Calculated properties

## orthorhombic CsDySiS4 (P212121)
r2SCAN+rVV10 and r2SCAN results
square of the largest thickness-shear coupling factor k: 0.0 %
highest transverse thin-film piezoelectric coefficient e_31,f: 0.04 C/m2
maximum energy harvesting figure of merit: 0.02 GPa

## tetragonal HfZr2Pt4Sb4 (I-42m)
r2SCAN results
square of the largest thickness-shear coupling factor k: 0.0 %
highest transverse thin-film piezoelectric coefficient e_31,f: 0.06 C/m2
maximum energy harvesting figure of merit: 0.02 GPa